crystal & space group & theory & result \\
\hline
Ba2ScPd3As4 & P-4m2 & r2SCAN & L* value 65; a* 0.00; b* (CIELAB color) -4; CIELAB chroma 4 \\
ZnInGeAs$_3$ & No. 8 & GW (G0W0 from HSE06) & calculated smallest direct band-gap energy E$_g$,dir 0.42 eV; QP weight at the VBM 0.75; quasiparticle weight at the conduction band minimum 0.76 \\
Ba$_2$IrSi & No. 164 & r2SCAN & density of states at the Fermi level with spin-orbit coupling 0.44 per eV per atom \\
RbPuSnBr6 & P1 & r²SCAN+rVV10 & effective electron mass at 7° to the [1$\bar{1}$1] direction 27 m₀ \\